DFT results

Crystal & Symmetry & System & Functional & Remark & ¹⁴N quadrupole coupling constant e²qQ/h [MHz] & Voronoi spin population of the atom [electrons] \\
\hline
β-trisilicon tetranitride & P6$_{3}$/m, #176 & oxygen interstitial ($\mathrm{O_{i}}$), charge -1, spin 1/2, about Cs symmetry, nucleus: N with 3 Si at 1.73 to 1.74 Å, 2.94 Å from the atom with the most spin, mean of 2 alike & r2SCAN on HSE06 geometries & this charge is never the stable one & -2.49 & 0.000 \\